Simulation summary

rev-vdW-DF2 run on CHCHCC(C)O adsorbed on Ir(211) finished: net charge of the adsorbed species by Bader analysis = -0.82 e, ΔΦ upon adsorption (1 adsorbate per 1.09 nm²) = 0.10 eV, upper end of the adsorbate's harmonic vibrational spectrum = 3026 cm^-1